DFT results

rhombohedral Bi₂InTe₄ [R3̄m] was studied in PBEsol + SOC, where its maximum phonon energy equals 16 meV.